Calculated properties

Formula	Space group	Case	Method	Remark	Result
CaLuSi2	Amm2	-	HSEsol	-	average volume per atom 21.1 Å³ per atom
γ-ZrH	P42/mmc	+1.6% biaxial strain in the (001) plane	DFT (LDA)	doubtful	⟨v_F⟩ 3.253 10⁵ m/s